DFT results

ordered Hf₀.₅Zr₀.₅Rh [Cmcm, No. 63]; r2SCAN meta-GGA; atomic volume: 18 Å3/atom
ThPuS₄ [P4/mmm, No. 123]; r2SCAN meta-GGA; atomic volume: 24 Å3/atom
Zr₄AlC₂Bi [P-6m2, No. 187]; r2SCAN meta-GGA; atomic volume: 18 Å3/atom
Ca₂Pd₃Al₄Si [P-4m2, No. 115]; r2SCAN meta-GGA; atomic volume: 19 Å3/atom
KNaAsSe3 [Cmcm]; r2SCAN+rVV10; atomic volume: 28 Å3/atom
HfCo4Au [F-43m]; r2SCAN meta-GGA; atomic volume: 13 Å3/atom
RaCuTe2O7 [Ama2]; r2SCAN meta-GGA; atomic volume: 15 Å3/atom
Rh₂TeSeBr₂ [Cm, No. 8]; r2SCAN+rVV10; atomic volume: 24 Å3/atom
YIr₂B [P6₂22, No. 180]; r2SCAN meta-GGA; atomic volume: 16 Å3/atom
IrSI [Pmmn, No. 59]; r2SCAN+rVV10; atomic volume: 25 Å3/atom
BaMgZnBi2 [P3m1]; r2SCAN+rVV10; atomic volume: 32 Å3/atom
UHfN₂ [R-3m, No. 166]; r2SCAN meta-GGA; atomic volume: 13 Å3/atom
C₇H₁₄Cl₂O₃ [Pmn2₁, No. 31]; r2SCAN+rVV10; atomic volume: 10 Å3/atom
La₃Ir₇Zn₂ [R-3m, No. 166]; r2SCAN meta-GGA; atomic volume: 18 Å3/atom
V4W3Al [Pmmm]; r2SCAN meta-GGA; atomic volume: 14 Å3/atom
Sc₂MgN [Cmcm, No. 63]; r2SCAN meta-GGA; atomic volume: 17 Å3/atom
ordered Ta₀.₂₅Nb₀.₇₅W₀.₅Mo₁.₅ [Immm, No. 71]; r2SCAN meta-GGA; atomic volume: 16 Å3/atom
Sc₄Bi₂PSe [P2/m, No. 10]; r2SCAN meta-GGA; atomic volume: 23 Å3/atom
Sr₄BiSbBr₂ [P2/m, No. 10]; r2SCAN+rVV10; atomic volume: 37 Å3/atom
CaLa2I6 [C2/m]; r2SCAN+rVV10; atomic volume: 41 Å3/atom
Mg4HgI8 [C2/m]; r2SCAN+rVV10; atomic volume: 35 Å3/atom
V₃NiIr₂ [Cmmm, No. 65]; r2SCAN meta-GGA; atomic volume: 13 Å3/atom
Sr₂Au₆Ga [Fm-3m, No. 225]; r2SCAN meta-GGA; atomic volume: 22 Å3/atom
Zn₃FeCr₈Se₁₆ [R3m, No. 160]; r2SCAN meta-GGA; atomic volume: 21 Å3/atom